First-principles data

Compound  Symmetry  Case  Theory  Remark  Result
bare, unpassivated NiSi(010) (space group No. 62, Pnma setting, b shortest)  -  F atom (in CF; bonded to C) of reacted CF2 (split into CF (on Ni and Si) and F (on Si)), areal coverage of 0.89 per square nanometer  r²SCAN ΔSCF on r²SCAN+rVV10 geometries  not checked against measurements; the thin slab distorts; the surface is metastable, as it has a lower form; other products may be lower  F 1s binding energy plus the adsorbate-free surface's work function minus the 1s binding energy of F bonded to C in gaseous CF2 -5.71 eV; F 1s CLS in the initial-state approximation, relative to F bonded to C in gas-phase CF2, after addition of the adsorbate-free slab's work function -1.92 eV; final-state relaxation contribution to the F 1s chemical shift from fluorine bonded to carbon in the free CF2 molecule, vacuum-referenced by adding the adsorbate-free surface's work function -3.79 eV
wurtzite ZnO  P63mc  F on O's site next to Na on Zn's site, charge 0, atom: F with 3 Zn at 2.10 to 2.13 Å and 1 Na at 2.19 Å, part of the defect  HSE06 ΔSCF on r²SCAN geometries  such values missed their lab check, which had only other elements  ΔEB(F 1s) relative to F_O (q = +1) -0.42 eV
rutile GeO2  P42/mnm  As(Ge)–F(O) pair, charge 0, atom: F with 2 Ge at 1.90 to 1.94 Å, 1 As at 2.31 Å and 2 O at 2.44 to 2.45 Å, part of the defect  PBEsol ΔSCF on r²SCAN geometries  such values missed their lab check, which had only other elements  ΔEB(F 1s) relative to F_O (q = +1) -0.94 eV
hydroxylated α-Al2O3(0001), with 15.3 bridging OH per nm²  -  F atom (in C2F3O2; bonded to C; accepting an H bond from O; one of 3 alike) of the adsorbed product of the step OH* + CF3COOH → O2CCF3* + H2O, coverage 0.73 per nm²  r²SCAN ΔSCF on r²SCAN+rVV10 geometries  not checked against measurements; the product may have lower forms  F 1s core-level shift with respect to C-bound F in gaseous CF3COOH -2.05 eV; ΔBE_initial(F 1s) vs. F bonded to C in CF3COOH(g) -0.91 eV; final-state component ΔE_final of the F 1s shift from F bonded to C in CF3COOH gas -1.14 eV
Si0.5Ge0.5(100)-(2×1), with one H on each dimer atom  -  F atom (in C5H3F6O2; bonded to C; one of 6 alike) of reacted hexafluoroacetylacetone (enol) (turned into C5H3F6O2 (with H from the slab, on Si)), coverage 0.82 per nm²  r²SCAN ΔSCF on r²SCAN+rVV10 geometries  not checked against measurements; one random arrangement of the alloy; other products may be lower  ΔEB(F 1s) vs. Hhfac(g) (F bound to C, 1.34 Å from its heavy neighbor) -1.85 eV; initial-state part of the F 1s shift (relative to F bonded to C in gaseous Hhfac, 1.34 Å from its heavy neighbour) -0.95 eV; final-state (screening) part of the F 1s shift (relative to F bonded to C in gaseous Hhfac, 1.34 Å from its heavy neighbour) -0.90 eV
pristine TiN(100)  -  F atom (in F2S, which has no bond to the surface; bonded to S; one of 2 alike) of reacted SF6 (split into F2S (with no bond to the surface) and 4 × F (on Ti)), areal coverage of 0.86 per square nanometer  PBEsol ΔSCF on r²SCAN+rVV10 geometries  not checked against measurements; other products may be lower; a charge-transfer final state, so the main line may lie higher  F 1s binding energy plus the adsorbate-free surface's work function minus the 1s binding energy of F bonded to S in gaseous SF6 -5.86 eV
bare monoclinic HfO2(-111)  -  F atom (in C5HF6O2; bonded to C, and to Hf of the surface) of reacted hexafluoroacetylacetone (enol) (split into C5HF6O2 (on Hf) and H (on O)), coverage 0.76 per nm²  PBEsol ΔSCF on r²SCAN+rVV10 geometries  not checked against measurements; other products may be lower  ΔEB(F 1s) vs. Hhfac(g) (F bound to C, 1.34 Å from its heavy neighbor) -0.84 eV
bare Mo(110)  -  F atom (bonded to C; F-C 1.34 Å; one of 3 alike) of intact adsorbed hexafluoroacetylacetone (enol), coverage 0.89 per nm²  RPBE ΔSCF on r²SCAN+rVV10 geometries  not checked against measurements  core-level F 1s binding-energy shift (relative to F bonded to C in gaseous Hhfac, 1.35 Å from its heavy neighbour, after adding the adsorbate-free surface's work function) -2.13 eV
pristine RuAl(110)  -  F atom (bonded to C; one of 2 alike) of intact adsorbed CF2, areal coverage of 1.00 per square nanometer  RPBE ΔSCF on r²SCAN+rVV10 geometries  not checked against measurements; at best metastable, as a reacted form is lower  F 1s binding energy plus the adsorbate-free surface's work function minus the 1s binding energy of F bonded to C in gaseous CF2 -5.50 eV
bare TiSi2 (001) substrate (C54 phase)  -  F atom (bonded to W; F-W 1.95 Å; one of 2 alike) of intact adsorbed WF6, areal coverage of 0.64 per square nanometer  PBEsol ΔSCF on r²SCAN+rVV10 geometries  not checked against measurements; the thin slab distorts; the surface is metastable, as it has a lower form; at best metastable, as a reacted form is lower  F 1s binding energy plus the adsorbate-free surface's work function minus the 1s binding energy of F bonded to W in gaseous WF6 -5.91 eV
bare Rh(111)  -  F atom (bonded to 3 Rh of the surface) of the adsorbed product of the step MoF6 → MoF5* + F*, coverage 1.01 per nm²  PBEsol ΔSCF on r²SCAN+rVV10 geometries  not checked against measurements; the product may have lower forms  F 1s binding energy plus the adsorbate-free surface's work function minus the 1s binding energy of F bonded to Mo in gaseous MoF6 -4.98 eV
a-SiO2 (4.1 Si-CH3/nm²)  -  F atom (in C4F5; bonded to C; F-C 1.36 Å; one of 4 alike) of reacted hexafluorobutadiene (split into C5H3F5 (with CH3 from the slab, with no bond to the surface) and F (on Si)), areal coverage of 0.69 per square nanometer  r²SCAN ΔSCF on r²SCAN+rVV10 geometries  not checked against measurements; one small patch, and a learned potential made the glass; other products may be lower  F 1s XPS chemical shift with respect to the F atom of gas-phase C4F6 that is bound to C and lies 1.31 Å from its non-hydrogen neighbour -2.57 eV; initial-state part of the F 1s shift (relative to F bonded to C in gaseous C4F6, 1.31 Å from its heavy neighbour) -1.62 eV; final-state (screening) part of the F 1s shift (relative to F bonded to C in gaseous C4F6, 1.31 Å from its heavy neighbour) -0.95 eV
ordered Hf0.5Zr0.5O2  Pc  F(O)–F(O) pair, polar orthorhombic phase, Hf and Zr in alternate (001) planes, charge -2, on the O site with 2 Zr at 2.04 to 2.16 Å and 1 Hf at 2.13 Å and the O site with 2 Zr at 2.03 to 2.16 Å and 1 Hf at 2.13 Å, atom: F with 1 Hf at 2.10 Å, 2 Zr at 2.12 to 2.31 Å, 4 O at 2.45 to 2.72 Å and 1 F at 2.53 Å, part of the defect  HSE06 ΔSCF on r²SCAN geometries  such values missed their lab check, which had only other elements  ΔEB(F 1s) relative to F_O (q = +1) -0.69 eV
Ir(111), with a quarter layer of O in fcc hollows (2×2)  -  F atom (bonded to Ir of the surface) of adsorbed atomic F, coverage 0.98 per nm²  r²SCAN ΔSCF on r²SCAN+rVV10 geometries  not checked against measurements  F 1s binding energy plus the adsorbate-free surface's work function minus the 1s binding energy of F bonded to H in gaseous HF -6.80 eV; F 1s CLS in the initial-state approximation, relative to F bonded to H in gas-phase HF, after addition of the adsorbate-free slab's work function -0.90 eV; final-state relaxation contribution to the F 1s chemical shift from fluorine bonded to hydrogen in the free HF molecule, vacuum-referenced by adding the adsorbate-free surface's work function -5.90 eV
β-Ga2O3  -  F(O)–H(i) pair, charge 0, on the O site with 3 Ga at 1.84 to 1.94 Å, atom: F with 3 Ga at 1.94 to 2.14 Å and 1 O at 2.51 Å, part of the defect  HSE06 ΔSCF on r²SCAN geometries  such values missed their lab check, which had only other elements  ΔEB(F 1s) relative to F_O (q = +1) -0.87 eV
clean Ru(0001)  -  F atom (in F3S; bonded to S; F-S 1.63 Å; one of 2 alike) of reacted SF4 (split into F3S (on Ru) and F (on Ru)), areal coverage of 0.99 per square nanometer  r²SCAN ΔSCF on r²SCAN+rVV10 geometries  not checked against measurements; other products may be lower  F 1s BE shift (adsorbate-free surface's work function added, ref. average of the inequivalent S-bonded F atoms in SF4 gas) -4.16 eV; initial-state part of the F 1s shift (relative to F bonded to S in gaseous SF4, the mean over its unlike such atoms, after adding the adsorbate-free surface's work function) -0.64 eV; final-state (screening) part of the F 1s shift (relative to F bonded to S in gaseous SF4, the mean over its unlike such atoms, after adding the adsorbate-free surface's work function) -3.52 eV
4H-SiC  -  F(C)–Vac(Si) pair, 4H polytype, charge -1, on the Si site with 4 C at 1.88 to 1.89 Å and the C site with 4 Si at 1.88 to 1.90 Å, atom: F with 3 Si at 1.91 to 2.36 Å, part of the defect  HSE06 ΔSCF on r²SCAN geometries  such values missed their lab check, which had only other elements  ΔEB(F 1s) relative to F_C (q = +1) -0.37 eV
indium gallium zinc oxide InGaZnO4  P2/m  F(i), Ga and Zn ordered in rows, charge -1, atom: F with 1 Ga at 1.96 Å, 2 Zn at 2.02 Å and 6 O at 2.35 to 2.43 Å, part of the defect  r²SCAN ΔSCF  such values missed their lab check, which had only other elements  ΔEB(F 1s) relative to F_O (q = +1) -2.33 eV; F 1s initial-state CLS vs. F_O (q = +1) -2.64 eV; final-state component of the F 1s CLS (vs. F_O with q = +1) 0.31 eV
bare (-111) surface of monoclinic ZrO2  -  F atom (in F3Si; bonded to Si; one of 2 alike) of reacted SiF4 (split into F3Si (on O and Zr) and F (on Zr)), areal coverage of 0.75 per square nanometer  PBEsol ΔSCF on r²SCAN+rVV10 geometries  not checked against measurements; other products may be lower  F 1s core-level shift with respect to Si-bound F in gaseous SiF4 -2.04 eV
β-Si3N4(0001) with 6.0 NH2 and 6.0 NH per nm²  -  F atom (bonded to Si; F-Si 1.59 Å; one of 2 alike) of intact adsorbed SiF4, coverage 0.67 per nm²  HSE06 ΔSCF on r²SCAN+rVV10 geometries  not checked against measurements  F 1s core-level shift with respect to Si-bound F in gaseous SiF4 -4.15 eV
Si(111) with a full monolayer of H, one bound to each top Si atom  -  F atom (in CHF2; bonded to C; one of 2 alike) of reacted CF2 (turned into CHF2 (with H from the slab, on Si)), areal coverage of 0.87 per square nanometer  HSE06 ΔSCF on r²SCAN+rVV10 geometries  not checked against measurements; other products may be lower  F 1s core-level shift with respect to C-bound F in gaseous CF2 -4.26 eV
gallium nitride GaN  -  F(N)–H(i) pair, charge +1, atom: F with 2 Ga at 1.93 to 1.94 Å, part of the defect  HSE06 ΔSCF on r²SCAN geometries  such values missed their lab check, which had only other elements  ΔEB(F 1s) relative to F_N (q = +2) -1.19 eV
bare AlN(10-10)  -  F atom (bonded to Al of the surface) of reacted SiF4 (split into F3Si (on Al and N) and F (on Al)), coverage 1.08 per nm²  r²SCAN ΔSCF on r²SCAN+rVV10 geometries  not checked against measurements; other products may be lower  F 1s core-level shift with respect to Si-bound F in gaseous SiF4 -4.58 eV; ΔBE_initial(F 1s) vs. F bonded to Si in SiF4(g) -2.37 eV; final-state component ΔE_final of the F 1s shift from F bonded to Si in SiF4 gas -2.21 eV
adsorbate-free CoSi2(111) cut to expose an intact Si-Co-Si sandwich layer  -  F atom (in CF2; bonded to C; one of 2 alike) of reacted CF3 (split into CF2 (on Co and Si) and F (on Si)), areal coverage of 0.91 per square nanometer  r²SCAN ΔSCF on r²SCAN+rVV10 geometries  not checked against measurements; other products may be lower  F 1s binding energy plus the adsorbate-free surface's work function minus the 1s binding energy of F bonded to H in gaseous HF -3.47 eV; F 1s CLS in the initial-state approximation, relative to F bonded to H in gas-phase HF, after addition of the adsorbate-free slab's work function 1.27 eV; final-state relaxation contribution to the F 1s chemical shift from fluorine bonded to hydrogen in the free HF molecule, vacuum-referenced by adding the adsorbate-free surface's work function -4.74 eV
clean W(110)  -  F atom (bonded to 2 W of the surface) of adsorbed atomic F, areal coverage of 0.88 per square nanometer  r²SCAN ΔSCF on r²SCAN+rVV10 geometries  not checked against measurements  F 1s binding energy plus the adsorbate-free surface's work function minus the 1s binding energy of F bonded to H in gaseous HF -5.17 eV; F 1s CLS in the initial-state approximation, relative to F bonded to H in gas-phase HF, after addition of the adsorbate-free slab's work function 0.51 eV; final-state relaxation contribution to the F 1s chemical shift from fluorine bonded to hydrogen in the free HF molecule, vacuum-referenced by adding the adsorbate-free surface's work function -5.68 eV